First-principles data

RPBE run on isolated Cu adatom at an Ag-alloyed A-type step edge on Cu(111) (Ag in alternate edge sites) (remark: the added element's arrangement is assumed) finished: energy change for attachment to the step from the lower terrace, relative to the terrace site = -0.408 eV